Computed values

Crystal, Space group, System, Method, Remark, Result
Ga3AlP4, P-43m, "interstitial C, an ordered alloy", DD-RSH-CAM, a lower state may be missing; this method missed its lab check, maximum stable charge state 2 e; lowest stable net charge -1 e
gas-phase protolysis W((CH3)3CN)2(N(CH3)2)2 + CH3OH → W((CH3)3CN)2(N(CH3)2)(CH3O) + HN(CH3)2, -, -, r2SCAN-D4//ωB97X-D3(BJ), the same calculation in ωB97M-V missed its lab check on activation energies, H(TS) − H(separated reactants) at 298 K on the singlet (S = 0) surface -4.2 kJ mol⁻¹
unpassivated MgO(100) surface, -, "ligand transfer O* + COF2 → O-COF* + F*, which hands F to a top Mg atom (originally bonded to 5 O), 1.41 nm² cell", RPBE//r2SCAN+rVV10, not checked against measurements, adsorption energy before reaction (negative if bound) -0.49 eV; energy of the product relative to the separated reactants -0.24 eV
bare rutile SnO2(110), -, "etch step *OH + *OH → *O + H2O(g) (H2O forming from OH and a neighbouring OH; once the site has reacted with 2 HCl), 1.29 nm² cell", rev-vdW-DF2//r2SCAN+rVV10, not checked against measurements; a better way to the gas may need less; sensitive to the slab's thickness, energy required to desorb the volatile reaction product 1.75 eV